Simulation summary

- monoclinic cesium calcium iron chloride CsCaFe2Cl8 (No. 12): r2SCAN Curie temperature 6.0 K, mean field temperature 10 K, Curie Weiss temperature 10 K
- trigonal cesium magnesium indium chloride CsMgInCl6 (No. 149): HSE06 calculated band gap 5.36 eV
- triclinic C6H12MnN8O4 (No. 2): r2SCAN+rVV10 electron density of states mass 3.6 m_e, effective density of conduction states at 300 K 1.7e+20 per cm³, distance to the next conduction band of its spin 0.09 eV, hole mass 9.2 m_e, hole density of states mass 5.6 m_e, effective density of valence states at 300 K 3.3e+20 per cm³
- tetragonal MgPt2Ag intermetallic (No. 139): r2SCAN resistivity times mean free path along worst axis 12.7 ×10⁻¹⁶ Ω m²
- MgPtAgIn (F-43m): r2SCAN reflectance (450 nm) 49 %, reflectance (550 nm) 35 %, reflectance (633 nm) 72 %, reflectance (650 nm) 76 %
- orthorhombic C4H4N2NiO10V4 (No. 63): r2SCAN+rVV10 shifted to the HSE06 gap onset of direct absorption at 10 per μm 1.68 eV, efficiency of an ideal solar cell 0.5 μm thick by direct absorption 28.8 %
- BaAuTeF (P4/nmm): r2SCAN+rVV10 formation energy -2.09 eV per atom
- Nd2Cu2O5 (Pbam): r2SCAN+U formation energy -2.40 eV per atom
- orthorhombic barium copper americium sulfide BaCuAmS3 (No. 63): r2SCAN magnetisation 0.49 T, spin polarisation at Fermi level 100 %
- CaMnP4O12 (C2/c): r2SCAN+U shifted to the HSE06 gap refractive index at 589 nm (at 45° from a) 1.58, refractive index at 589 nm (along b) 1.59, refractive index at 589 nm (at 15° from c) 1.60
- orthorhombic lutetium platinum silicide Lu2PtSi (No. 38): r2SCAN volume 20.7 Å³ per atom
- TiSnGeO6 (P-31c), 119Sn Mössbauer spectrum: r2SCAN isomer shift against CaSnO3 or SnO2 (Sn) 0.02 mm/s, quadrupole splitting (Sn) 0.10 mm/s, field gradient Vzz (Sn) -1.15 ×10²¹ V/m², field gradient's asymmetry (Sn) 0.00
- orthorhombic yttrium iridium phosphide Y3Ir4P4 (No. 71): r2SCAN shear modulus 86.9 GPa, Young's modulus 224 GPa, Poisson ratio 0.29, density 10.2 g/cm³, hydrostatic bulk modulus 174 GPa, universal anisotropy index 0.12
- trigonal potassium thallium uranium iodide KTlUI6 (No. 163): r2SCAN+U mean Bader basin volume (K) 24.5 Å³, mean Bader basin volume (Tl) 34.5 Å³, mean Bader basin volume (U) 22.0 Å³, mean Bader basin volume (I) 56.6 Å³
- monoclinic Ni3Ir intermetallic (No. 12): r2SCAN plasma frequency 5.42 eV, rms Fermi velocity 3.62 ×10⁵ m/s, resistivity times mean free path 7.08 ×10⁻¹⁶ Ω m², lowest plasma frequency 3.78 eV, highest plasma frequency 6.50 eV, resistivity times mean free path along best axis 5.17 ×10⁻¹⁶ Ω m²
- Ca5MgGa4 (P4/mmm): r2SCAN plasma frequency 5.26 eV, rms Fermi velocity 7.50 ×10⁵ m/s, resistivity times mean free path 14.1 ×10⁻¹⁶ Ω m², lowest plasma frequency 4.63 eV, highest plasma frequency 5.55 eV, resistivity times mean free path along best axis 13.0 ×10⁻¹⁶ Ω m²
- tetragonal neodymium rhenium silicide Nd2Re3Si5 (No. 128): r2SCAN bulk modulus 164 GPa
- HfTaGe (Pnma): r2SCAN states at Fermi level with spin-orbit coupling 0.45 per eV per atom
- orthorhombic Mg7Sn2Bi2 intermetallic (No. 65): r2SCAN gap slope with pressure -53.3 meV/GPa, calculated gap slope with log volume 1.79 eV, calculated least direct gap slope with log volume 0.81 eV, hydrostatic bulk modulus 33.6 GPa
- trigonal cesium potassium mercury fluoride Cs3KHg2F9 (No. 164): r2SCAN magnetisation 0.039 T, spin polarisation at Fermi level -100 %
- SrAu2InAl (P4/nmm): r2SCAN reflectance (450 nm) 67 %, reflectance (550 nm) 75 %, reflectance (633 nm) 74 %, reflectance (650 nm) 74 %
- monoclinic LiAcO(TeO3) (No. 11): r2SCAN + SOC r2SCAN gap with the coupling 3.23 eV
- orthorhombic Sr4Ir intermetallic (No. 64): r2SCAN+rVV10 log moment slope with log volume 2.10, hydrostatic bulk modulus 16.6 GPa
- monoclinic sodium ruthenium bromide Na3RuBr7 (No. 8): r2SCAN+rVV10 energy above hull 76 meV/atom, cohesive energy 2.92 eV/atom, density 3.48 g/cm³